Calculated properties

1. Fe4Ni (I4/m, tetragonal): DFT-r2SCAN net magnetic moment μ 2.39 μB/atom; vs lab value: Fe0.8Ni0.2 (alloy): saturation moment per atom 2.22 μB
2. LaMn3V4O12 (Im-3, cubic): r2SCAN+U net magnetic moment μ 1.00 μB/atom
3. In3CrF6 (Pmn21, orthorhombic): r2SCAN+U (remark: the magnetic order is undecided) net magnetic moment μ 0.30 μB/atom
4. Pr24Mg7Pt (P4/mmm, tetragonal): DFT-r2SCAN (remark: 4f moments left out) net magnetic moment μ 0.00 μB/atom
5. BaTm2ZnO5 (Pnma): DFT-HSE06 (remark: 4f moments left out) net magnetic moment μ 0.00 μB/atom
6. CaCo7B16O32 (C2, monoclinic): r2SCAN+U net magnetic moment μ 0.05 μB/atom
7. rock-salt CrN (Fm-3m): r2SCAN+rVV10 net magnetic moment μ 0.00 μB/atom
8. Pr2MgPd2 (P4/mbm): DFT-r2SCAN (remark: 4f moments left out) net magnetic moment μ 0.00 μB/atom
9. Sc11Ga20WO48 (F222, orthorhombic): DFT-r2SCAN (remark: the magnetic order is undecided) net magnetic moment μ 0.01 μB/atom
10. Ti5NbC6 (C2/m, monoclinic): DFT-r2SCAN net magnetic moment μ 0.00 μB/atom
11. KSn3As3 (Pnma, orthorhombic): r2SCAN+rVV10 net magnetic moment μ 0.00 μB/atom
12. Na4TeO5 (P-1, triclinic): DFT-r2SCAN net magnetic moment μ 0.00 μB/atom